Within r²SCAN, AlN in the flat-layer P6_3/mmc-type hexagonal structure (planarity imposed), 8.33% of cation sites occupied by Gd (epitaxially strained to the (0001) plane of the wurtzite phase at -1% biaxial strain, single Al44Gd4N48 SQS) (remark: not checked against measurements) is found to have a relative energy with respect to the wurtzite film of 501.9 meV per formula unit.

A C atom (bonded to 2 H, C and S) of intact adsorbed EtSH on bare Al(111) (coverage 0.91 per nm²) was studied in r2SCAN ΔSCF on r2SCAN+rVV10 geometries (remark: not checked against measurements), where its core-level C 1s binding-energy shift (relative to C bonded to 2 H, C and S in gaseous EtSH, after adding the adsorbate-free surface's work function) equals -1.58 eV, its initial-state part of the C 1s shift (relative to C bonded to 2 H, C and S in gaseous EtSH, after adding the adsorbate-free surface's work function) equals 1.01 eV and its final-state (screening) part of the C 1s shift (relative to C bonded to 2 H, C and S in gaseous EtSH, after adding the adsorbate-free surface's work function) equals -2.59 eV.

Within r²SCAN, a Ca interstitial (Ca_i) in CaSi (space group Cmcm) (remark: this method missed its lab check on diffusion in compounds; a lower path may exist; uses lower magnetic states in which it wasn't relaxed) is found to have a migration barrier along b of 1.44 eV and an E_f + E_m for diffusion along [010], stoichiometric crystal at 300 °C of 5.30 eV.

the step SiCH3* + H* → CH4* + Si* on the (110) facet of Mo was studied in rev-vdW-DF2 (remark: this method missed its lab check; only an estimate, as no saddle converged), where its activation barrier with respect to the separately adsorbed reactants equals 1.51 eV.